Relaxed structures from a DFT study of an ordered monolayer of the carboxylic acid C7H6O2 (R-COOH → RCOO* + H*, R = phenyl, H* on a surface anion) on bare rutile TiO2(110)

They can include metastable forms, forms that only their symmetry keeps from distorting, and reference structures, such as a clean host or a free molecule. Many lattices were held, and may come from another functional. Learned potentials proposed many of the starting structures, and made any amorphous part.

A slab (14 C, 16 H, 30 O and 12 Ti atoms), relaxed in rev-vdW-DF2 with the first 18 atoms held:
72
Lattice="4.7614 3.4867 0 -3.8299 5.23 0 0 0 36" pbc="T T F"
H -3.136 5.734 1
H -0.756 7.477 1
H -0.01 4.998 1.433
H 2.371 6.741 1.433
O -1.346 6.812 1.391
O 1.035 8.555 1.391
O -1.915 2.615 2.001
O 0.466 4.358 2.001
Ti 0 0 3.27
Ti 2.381 1.743 3.27
O 0.441 1.895 3.27
Ti -0.725 3.487 3.27
O 2.821 3.639 3.27
O -1.89 5.078 3.27
Ti 1.656 5.23 3.27
O 0.491 6.821 3.27
O -1.915 2.615 4.538
O 0.466 4.358 4.538
O -3.803 5.223 5.309
O -1.433 6.957 5.31
O 2.422 4.197 6.536
Ti -0.239 7.835 6.534
O 0.04 2.453 6.555
Ti -1.899 2.6 6.56
Ti 0.48 4.349 6.642
O -1.462 4.496 6.571
Ti -2.621 6.091 6.563
O 0.927 6.246 6.552
O -1.421 6.971 7.866
O 0.933 8.707 7.868
O 2.855 6.06 8.54
O 0.503 4.361 8.551
O 0.459 1.89 9.785
O -1.867 5.045 9.77
Ti -3.811 5.221 9.808
Ti 1.701 5.228 9.844
Ti -1.428 6.945 9.799
Ti -0.751 3.435 9.906
O 2.846 3.606 9.94
O 0.506 6.817 9.924
O -1.902 2.599 11.09
O 0.474 4.333 11.128
O -3.537 5.428 11.85
O -1.677 6.726 11.837
H 0.743 4.27 12.113
C -2.602 6.077 12.44
H 2.534 6.097 12.6
O 1.166 4.293 13.593
O 2.444 6.182 13.625
C -2.587 6.08 13.928
H -0.541 6.735 14.035
H 3.965 3.674 14.09
C 1.763 5.204 14.196
C 0.095 0.488 14.644
C -1.423 6.453 14.614
C 1.761 5.255 15.681
H 0.582 3.462 15.823
H -1.82 3.568 15.812
C 0.105 0.523 16.038
C -1.408 6.457 16.008
C 1.09 4.247 16.386
C 2.42 6.279 16.373
H -0.496 6.732 16.543
H 3.966 3.747 16.597
C -2.561 6.117 16.719
C 1.091 4.256 17.779
H -2.552 6.134 17.813
C 2.397 6.297 17.767
H 0.583 3.459 18.326
H -1.865 3.619 18.305
C 1.74 5.284 18.471
H 1.732 5.296 19.564

A slab (14 C, 16 H, 30 O and 12 Ti atoms), relaxed in rev-vdW-DF2 with the first 18 atoms held:
72
Lattice="-6.2106 3.4867 0 -4.7614 -3.4867 0 0 0 36" pbc="T T F"
H -10.278 0.504 1
H -7.898 2.247 1
H -7.152 -0.232 1.433
H -4.771 1.511 1.433
O -8.488 1.582 1.391
O -6.107 3.325 1.391
O -6.676 -0.872 2.001
O -4.296 0.872 2.001
Ti -2.381 -1.743 3.27
O -4.321 -1.591 3.27
O -9.032 -0.152 3.27
Ti -5.486 0 3.27
Ti 0 0 3.27
O -1.94 0.152 3.27
O -6.651 1.591 3.27
Ti -3.105 1.743 3.27
O -6.676 -0.872 4.538
O -4.296 0.872 4.538
O -8.566 1.735 5.308
O -6.191 3.476 5.308
O -4.719 -1.03 6.543
Ti -9.756 0.859 6.532
Ti -6.656 -0.882 6.633
O -8.599 -0.732 6.556
O -2.343 0.708 6.551
Ti -4.285 0.86 6.557
O -6.22 1.014 6.553
Ti -7.385 2.608 6.567
O -10.946 -0.005 7.86
O -8.576 1.732 7.871
O -4.299 0.858 8.532
O -6.65 -0.88 8.553
Ti -10.935 0.026 9.795
O -1.926 0.157 9.767
O -6.624 1.572 9.795
Ti -8.537 1.725 9.821
Ti -3.106 1.68 9.796
O -4.286 -1.601 9.917
O -9.012 -0.138 9.907
Ti -5.449 0.024 9.929
O -4.265 0.879 11.06
O -6.68 -0.889 11.152
O -0.23 -0.161 11.782
O -2.057 -1.495 11.893
H -6.985 -0.868 12.112
C -1.145 -0.78 12.438
H -4.268 0.851 12.555
O -4.376 0.768 13.577
O -7.598 -1.046 13.704
H -4.517 -2.415 13.761
C -1.095 -0.611 13.915
C -3.624 1.636 14.233
H -8.629 1.235 14.347
C -5.051 -3.077 14.446
C -8.029 2.04 14.774
H -5.168 -0.11 15.594
C -3.807 1.549 15.709
C -4.96 -2.912 15.825
H -7.237 -0.302 16.096
H -4.334 -2.119 16.235
C -1.728 -1.263 16.154
C -4.639 0.57 16.264
C -7.885 -1.052 16.548
C -0.915 -0.261 16.683
H -8.499 1.574 16.829
C -4.764 0.462 17.647
H -0.845 -0.127 17.766
C -8.051 -1.129 17.93
H -5.384 -0.328 18.075
C -4.1 1.363 18.483
H -7.545 -0.413 18.581
H -4.211 1.289 19.568

A slab (14 C, 16 H, 30 O and 12 Ti atoms), relaxed in rev-vdW-DF2 with the first 18 atoms held:
72
Lattice="4.7614 3.4867 0 -3.8299 5.23 0 0 0 36" pbc="T T F"
H -3.136 5.734 1
H -0.756 7.477 1
H -0.01 4.998 1.433
H 2.371 6.741 1.433
O -1.346 6.812 1.391
O 1.035 8.555 1.391
O -1.915 2.615 2.001
O 0.466 4.358 2.001
Ti 0 0 3.27
Ti 2.381 1.743 3.27
O 0.441 1.895 3.27
Ti -0.725 3.487 3.27
O 2.821 3.639 3.27
O -1.89 5.078 3.27
Ti 1.656 5.23 3.27
O 0.491 6.821 3.27
O -1.915 2.615 4.538
O 0.466 4.358 4.538
O -3.802 5.226 5.308
O -1.433 6.96 5.308
O 2.417 4.195 6.537
O 0.922 6.246 6.547
Ti -0.233 7.842 6.533
O 0.045 2.459 6.557
Ti -1.899 2.604 6.636
Ti 0.481 4.352 6.562
O -1.459 4.502 6.567
Ti -2.613 6.099 6.56
O -1.416 6.971 7.867
O 0.936 8.709 7.864
O 0.498 4.373 8.537
O 2.848 6.07 8.548
O 0.459 1.906 9.771
O -1.869 5.059 9.779
Ti -3.809 5.23 9.8
Ti 1.66 5.204 9.842
Ti -1.427 6.954 9.803
Ti -0.651 3.513 9.902
O 2.846 3.62 9.924
O 0.508 6.831 9.933
O -1.883 2.616 11.126
O 0.489 4.355 11.087
O 0.265 0.231 11.834
O -1.702 6.756 11.848
H 2.586 6.197 12.101
C 1.183 0.892 12.437
H 0.78 4.374 12.605
O 0.856 4.308 13.632
O 2.125 6.202 13.574
C 1.144 0.918 13.924
H 3.859 3.752 14.013
H -0.65 6.819 14.103
C 1.53 5.299 14.19
C -0.029 0.557 14.599
C -1.549 6.526 14.65
C 1.53 5.269 15.676
H 0.354 3.469 15.83
H -2.06 3.582 15.793
C -0.064 0.577 15.993
C -1.578 6.516 16.044
C 0.874 4.253 16.382
C 2.196 6.29 16.366
H 3.779 3.797 16.521
H -0.686 6.789 16.611
C 1.079 0.93 16.714
H 1.055 0.931 17.808
C 0.897 4.254 17.775
C 2.196 6.3 17.759
H 0.4 3.452 18.325
H -2.062 3.62 18.295
C 1.552 5.279 18.465
H 1.56 5.282 19.558

A slab (14 C, 18 H, 43 O and 18 Ti atoms), relaxed in rev-vdW-DF2 with the first 27 atoms held:
93
Lattice="-8.5913 1.7433 0 1.4492 -6.9734 0 0 0 36" pbc="T T F"
H -6.449 -4.726 1
H -4.068 -2.983 1
H -1.687 -1.239 1
H -3.322 -5.462 1.433
H -0.941 -3.719 1.433
O -4.658 -3.648 1.391
O -2.277 -1.905 1.391
H -7.152 -0.232 1.433
O -8.488 1.582 1.391
O -0.466 -4.358 2.001
O -6.676 -0.872 2.001
O -4.296 0.872 2.001
O -5.202 -5.382 3.27
Ti -1.656 -5.23 3.27
O -2.821 -3.639 3.27
Ti -4.761 -3.487 3.27
Ti 0.725 -3.487 3.27
O -6.701 -3.335 3.27
O -0.441 -1.895 3.27
Ti -2.381 -1.743 3.27
O -4.321 -1.591 3.27
Ti -5.486 0 3.27
Ti 0 0 3.27
O -1.94 0.152 3.27
O -0.466 -4.358 4.538
O -6.676 -0.872 4.538
O -4.296 0.872 4.538
O -4.744 -3.496 5.318
O -2.364 -1.758 5.306
O -8.565 1.738 5.305
O -0.893 -6.262 6.544
O -2.395 -4.219 6.547
O -7.106 -2.777 6.549
O -4.718 -1.032 6.539
Ti -1.182 -0.88 6.512
Ti -5.926 -4.356 6.556
Ti -0.452 -4.359 6.589
Ti -3.556 -2.64 6.584
O -0.003 -2.467 6.552
Ti -6.66 -0.88 6.604
Ti -4.286 0.851 6.577
O -6.223 1.01 6.558
O -7.131 -5.231 7.854
O -4.741 -3.495 7.895
O -2.359 -1.757 7.857
O -0.465 -4.343 8.53
O -6.628 -0.904 8.546
O -4.305 0.86 8.533
Ti -1.658 -5.264 9.719
O -1.956 0.156 9.748
Ti -7.139 -5.212 9.758
O -0.409 -1.911 9.786
Ti -2.367 -1.758 9.793
O -5.21 -5.392 9.889
O -2.788 -3.636 9.879
Ti -4.749 -3.509 9.891
O -6.694 -3.352 9.893
Ti -7.815 -1.676 9.881
O -4.278 -1.591 9.913
Ti -5.499 -0.042 9.975
O -2.814 -6.075 11.116
O -0.441 -4.415 11.146
O -6.684 -0.867 11.091
H 0.005 -5.043 11.752
O -4.729 -3.496 11.847
O -2.02 -1.619 11.825
O -0.323 -0.113 11.815
H -3.12 -5.542 12.002
C -1.085 -0.966 12.405
H -5.59 -1.492 12.945
C -4.258 -3.848 12.996
O -3.497 -4.844 13.166
H -1.563 -3.251 13.745
C -0.841 -1.218 13.847
C -5.332 -1.802 13.958
H -7.166 -4.479 14.215
C -4.652 -3.012 14.161
C -1.139 -2.477 14.388
C -0.273 -0.219 14.651
H -6.201 -0.062 14.884
C -5.677 -1.006 15.049
C -4.321 -3.422 15.461
H -3.788 -4.366 15.598
C -0.866 -2.732 15.73
C -0.039 -0.469 16.002
H -1.075 -3.721 16.146
C -5.349 -1.419 16.344
C -4.673 -2.627 16.549
C -0.331 -1.727 16.54
H -6.757 -4.913 16.631
H -5.623 -0.796 17.199
H -4.414 -2.944 17.562
H -0.132 -1.927 17.596

A slab (14 C, 18 H, 43 O and 18 Ti atoms), relaxed in rev-vdW-DF2 with the first 27 atoms held:
93
Lattice="7.142 5.2301 0 -3.8299 5.23 0 0 0 36" pbc="T T F"
H -3.136 5.734 1
H -0.756 7.477 1
H 1.625 9.221 1
H -0.01 4.998 1.433
H 2.371 6.741 1.433
O -1.346 6.812 1.391
H 4.751 8.485 1.433
O 1.035 8.555 1.391
O 3.415 10.299 1.391
O -1.915 2.615 2.001
O 0.466 4.358 2.001
O 2.846 6.102 2.001
Ti 0 0 3.27
Ti 2.381 1.743 3.27
O 0.441 1.895 3.27
Ti -0.725 3.487 3.27
Ti 4.761 3.487 3.27
O 2.821 3.639 3.27
O -1.89 5.078 3.27
Ti 1.656 5.23 3.27
O 5.202 5.382 3.27
O 0.491 6.821 3.27
Ti 4.037 6.973 3.27
O 2.871 8.565 3.27
O -1.915 2.615 4.538
O 0.466 4.358 4.538
O 2.846 6.102 4.538
O -3.808 5.222 5.305
O -1.426 6.968 5.317
O 0.947 8.704 5.31
O 0.039 2.455 6.541
O 2.42 4.198 6.542
O -1.452 4.508 6.547
Ti 2.136 9.577 6.523
Ti -1.904 2.611 6.588
Ti 0.486 4.35 6.578
O 4.802 5.946 6.554
Ti -2.616 6.099 6.557
Ti 2.862 6.09 6.606
O 0.918 6.241 6.56
Ti -0.249 7.829 6.576
O 3.298 7.987 6.555
O -3.805 5.225 7.853
O -1.436 6.967 7.896
O 0.944 8.714 7.863
O -1.896 2.645 8.529
O 0.499 4.33 8.545
O 2.841 6.076 8.539
Ti -0.688 3.5 9.74
Ti 4.761 3.503 9.796
O 5.217 5.402 9.768
O 2.904 8.551 9.769
Ti 3.324 10.439 9.773
Ti 2.384 1.748 9.877
O 0.436 1.875 9.898
O 2.847 3.64 9.905
O -1.884 5.065 9.9
O 0.503 6.834 9.895
Ti 3.986 6.932 9.863
Ti 1.699 5.269 9.988
O -1.876 2.585 11.148
O 0.436 4.368 11.123
O 2.878 6.117 11.087
H -1.422 2.003 11.792
O 1.251 8.874 11.816
O 3.092 10.198 11.842
O 2.359 1.798 11.856
H -0.044 4.829 11.984
C 2.293 9.354 12.392
C -1.247 6.458 12.984
O -0.612 5.37 13.117
H 1.703 3.772 13.172
H -2.4 3.823 13.46
C 2.613 8.843 13.748
C 1.671 3.256 14.133
C 3.954 8.708 14.132
C 2.076 1.916 14.204
H 4.379 3.277 14.282
C 1.588 8.397 14.595
H 0.967 4.97 15.224
C 1.262 3.921 15.289
C 4.267 8.097 15.346
C -1.783 6.469 15.432
H -1.47 5.425 15.471
H -1.827 2.728 15.628
C 1.906 7.827 15.825
C 3.245 7.661 16.195
C 1.227 3.243 16.51
H 1.104 7.497 16.49
C 1.61 1.899 16.579
H 3.494 7.185 17.146
H 0.9 3.763 17.414
H 1.571 1.365 17.532

A slab (14 C, 18 H, 43 O and 18 Ti atoms), relaxed in rev-vdW-DF2 with the first 27 atoms held:
93
Lattice="-8.5913 1.7433 0 1.4492 -6.9734 0 0 0 36" pbc="T T F"
H -6.449 -4.726 1
H -4.068 -2.983 1
H -1.687 -1.239 1
H -3.322 -5.462 1.433
H -0.941 -3.719 1.433
O -4.658 -3.648 1.391
O -2.277 -1.905 1.391
H -7.152 -0.232 1.433
O -8.488 1.582 1.391
O -0.466 -4.358 2.001
O -6.676 -0.872 2.001
O -4.296 0.872 2.001
O -5.202 -5.382 3.27
Ti -1.656 -5.23 3.27
O -2.821 -3.639 3.27
Ti -4.761 -3.487 3.27
Ti 0.725 -3.487 3.27
O -6.701 -3.335 3.27
O -0.441 -1.895 3.27
Ti -2.381 -1.743 3.27
O -4.321 -1.591 3.27
Ti -5.486 0 3.27
Ti 0 0 3.27
O -1.94 0.152 3.27
O -0.466 -4.358 4.538
O -6.676 -0.872 4.538
O -4.296 0.872 4.538
O -4.71 -3.486 5.317
O -2.379 -1.779 5.319
O -8.567 1.724 5.291
O -0.887 -6.268 6.534
Ti -5.883 -4.339 6.462
O -7.101 -2.785 6.526
Ti -1.208 -0.921 6.458
Ti -0.446 -4.379 6.61
O -2.389 -4.219 6.589
O -0.005 -2.473 6.563
O -4.713 -1.039 6.555
Ti -6.659 -0.89 6.596
Ti -4.275 0.861 6.604
O -6.222 1.009 6.555
Ti -3.554 -2.625 6.723
O -7.131 -5.228 7.806
O -4.776 -3.504 7.897
O -2.342 -1.738 7.9
O -0.424 -4.387 8.547
O -6.639 -0.916 8.536
O -4.266 0.84 8.545
Ti -8.556 1.721 9.576
Ti -5.473 -0.025 9.78
O -5.2 -5.432 9.866
Ti -1.591 -5.228 9.94
O -2.812 -3.677 9.889
Ti 0.705 -3.539 9.943
O -0.381 -1.887 9.901
Ti -2.336 -1.756 9.939
O -4.274 -1.629 9.897
O -1.871 0.13 9.921
Ti -4.73 -3.519 9.957
O -6.688 -3.403 9.957
O -0.445 -4.375 11.094
O -6.61 -0.897 11.108
O -4.259 0.81 11.118
O -4.8 -3.593 11.91
O -2.302 -1.795 11.882
H -6.362 -1.465 11.99
H -3.914 0.29 11.983
C -5.627 -3.408 12.902
H -1.449 -3.799 13.027
C -2.865 -1.478 13.009
H -4.252 -5.749 13.088
O -6.251 -2.327 13.071
O -3.55 -0.431 13.163
C -6.501 1.303 13.826
C -5.842 -4.514 13.862
C -1.948 -3.602 13.978
C -2.691 -2.423 14.141
H -6.137 -0.632 14.693
C -6.744 0.273 14.734
C -6.879 -4.396 14.805
H -7.484 -3.487 14.811
H -1.331 -5.458 14.878
C -1.872 -4.521 15.024
C -3.339 -2.163 15.358
H -3.92 -1.244 15.462
C 0.014 -0.206 15.694
C -7.785 0.384 15.658
C -2.525 -4.263 16.232
H -7.99 -0.438 16.349
C -3.253 -3.081 16.402
H -0.806 -0.128 16.412
H -2.479 -4.994 17.044
H -3.77 -2.886 17.344

A slab (7 C, 10 H, 28 O and 12 Ti atoms), relaxed in rev-vdW-DF2 with the first 18 atoms held:
57
Lattice="4.7614 3.4867 0 -3.8299 5.23 0 0 0 36" pbc="T T F"
H -3.136 5.734 1
H -0.756 7.477 1
H -0.01 4.998 1.433
H 2.371 6.741 1.433
O -1.346 6.812 1.391
O 1.035 8.555 1.391
O -1.915 2.615 2.001
O 0.466 4.358 2.001
Ti 0 0 3.27
Ti 2.381 1.743 3.27
O 0.441 1.895 3.27
Ti -0.725 3.487 3.27
O 2.821 3.639 3.27
O -1.89 5.078 3.27
Ti 1.656 5.23 3.27
O 0.491 6.821 3.27
O -1.915 2.615 4.538
O 0.466 4.358 4.538
O -3.814 5.212 5.315
O -1.421 6.969 5.314
O 0.048 2.457 6.537
Ti 0.477 4.345 6.544
Ti -2.615 6.095 6.538
O 2.415 4.19 6.565
O -1.457 4.503 6.552
O 0.918 6.243 6.581
Ti -0.235 7.838 6.555
Ti -1.896 2.604 6.682
O 0.021 0.019 7.87
O -1.441 6.946 7.881
O 0.453 4.318 8.543
O -1.869 2.621 8.557
Ti 2.372 1.752 9.807
O 2.819 3.629 9.778
Ti 1.603 5.192 9.828
O 0.542 6.817 9.782
Ti 0.931 8.703 9.789
O -1.896 5.059 9.944
O 0.471 1.873 9.977
Ti -0.67 3.545 9.95
O 0.505 4.373 11.071
O 2.869 6.037 11.197
H 3.293 5.407 11.816
O -1.078 7.066 11.828
O 4.466 3.321 11.852
C -0.102 7.656 12.407
H -0.807 5.369 13.611
C 0.226 7.252 13.797
H -3.384 5.542 14.21
C -0.212 6.006 14.269
C 1.025 8.074 14.605
C 0.154 5.585 15.546
H -0.161 4.602 15.903
C 1.362 7.659 15.891
C 0.933 6.413 16.36
H -2.79 4.818 16.527
H 1.214 6.082 17.363

A slab (7 C, 10 H, 28 O and 12 Ti atoms), relaxed in rev-vdW-DF2 with the first 18 atoms held:
57
Lattice="-6.2106 3.4867 0 -4.7614 -3.4867 0 0 0 36" pbc="T T F"
H -10.278 0.504 1
H -7.898 2.247 1
H -7.152 -0.232 1.433
H -4.771 1.511 1.433
O -8.488 1.582 1.391
O -6.107 3.325 1.391
O -6.676 -0.872 2.001
O -4.296 0.872 2.001
Ti -2.381 -1.743 3.27
O -4.321 -1.591 3.27
O -9.032 -0.152 3.27
Ti -5.486 0 3.27
Ti 0 0 3.27
O -1.94 0.152 3.27
O -6.651 1.591 3.27
Ti -3.105 1.743 3.27
O -6.676 -0.872 4.538
O -4.296 0.872 4.538
O -10.946 -0.011 5.314
O -8.575 1.734 5.314
Ti -6.657 -0.883 6.542
Ti -7.375 2.61 6.536
O -4.721 -1.038 6.555
O -8.596 -0.723 6.563
O -2.337 0.711 6.551
Ti -9.756 0.862 6.556
O -6.225 1.009 6.56
Ti -4.28 0.863 6.681
O -8.564 1.735 7.875
O -6.204 3.478 7.877
O -6.658 -0.89 8.542
O -4.285 0.874 8.555
Ti -2.393 -1.725 9.791
O -4.306 -1.58 9.79
O -9.021 -0.182 9.813
Ti -6.199 3.465 9.808
Ti -7.818 -1.681 9.879
Ti -5.535 -0.05 9.899
O -1.926 0.122 9.946
O -6.63 1.597 9.929
O -6.66 -0.888 11.073
O -4.257 0.836 11.196
O -10.684 0.19 11.846
H -3.793 0.269 11.844
O -8.859 1.542 11.844
C -9.709 0.776 12.429
H -7.419 0.974 13.813
C -9.531 0.546 13.886
H -0.63 0.044 14.215
C -8.256 0.686 14.453
C -10.62 0.157 14.678
C -8.073 0.422 15.809
C -10.435 -0.072 16.041
H -7.075 0.502 16.247
C -9.162 0.053 16.604
H -6.526 3.133 16.663
H -9.017 -0.143 17.669

A slab (7 C, 10 H, 28 O and 12 Ti atoms), relaxed in rev-vdW-DF2 with the first 18 atoms held:
57
Lattice="4.7614 3.4867 0 -3.8299 5.23 0 0 0 36" pbc="T T F"
H -3.136 5.734 1
H -0.756 7.477 1
H -0.01 4.998 1.433
H 2.371 6.741 1.433
O -1.346 6.812 1.391
O 1.035 8.555 1.391
O -1.915 2.615 2.001
O 0.466 4.358 2.001
Ti 0 0 3.27
Ti 2.381 1.743 3.27
O 0.441 1.895 3.27
Ti -0.725 3.487 3.27
O 2.821 3.639 3.27
O -1.89 5.078 3.27
Ti 1.656 5.23 3.27
O 0.491 6.821 3.27
O -1.915 2.615 4.538
O 0.466 4.358 4.538
O -3.816 5.217 5.313
O -1.42 6.969 5.314
O 0.037 2.451 6.542
Ti -1.896 2.607 6.543
O -1.465 4.499 6.549
Ti -2.612 6.098 6.536
O 2.426 4.2 6.568
O 0.926 6.25 6.578
Ti -0.231 7.842 6.556
Ti 0.477 4.348 6.684
O -3.797 5.232 7.879
O -1.448 6.96 7.869
O -1.865 2.625 8.543
O 0.448 4.339 8.557
Ti -0.002 0.032 9.806
O 2.83 3.643 9.773
Ti 1.714 5.279 9.835
O 0.505 6.798 9.794
Ti -1.417 6.971 9.79
Ti -0.79 3.458 9.944
O 0.472 1.882 9.965
O -1.868 5.087 9.953
O 2.838 6.07 11.072
O 0.525 4.333 11.197
O 2.659 1.969 11.848
H 0.981 3.738 11.826
O 0.693 8.494 11.835
C -0.167 7.756 12.426
H -1.064 5.646 13.822
C 0.014 7.512 13.879
H 0.219 0.6 14.191
C -0.512 6.345 14.453
C 0.743 8.419 14.661
C -0.292 6.083 15.805
C 0.927 8.168 16.019
H -0.674 5.159 16.246
H -3.287 5.399 16.634
C 0.418 6.996 16.589
H 0.58 6.793 17.65
